Simulation summary

r2SCAN predicts that Pd9AuAl2 in P4/mmm has a mean Bader charge (Pd) of -0.38 e, a mean Bader charge (Au) of -0.17 e and a mean Bader charge (Al) of 1.78 e. r2SCAN predicts that Zr8Zn in I4/mmm has a unscreened plasma energy of free electrons of 2.80 eV, a least unscreened plasma energy over polarisations of 2.75 eV, a lowest plasmon of 16.13 eV, a plasmonic quality −ε1/ε2 at 633 nm of 0.40, a sunlight absorbed by an opaque piece of 35 % and a daylight through a 10 nm film of 26 %.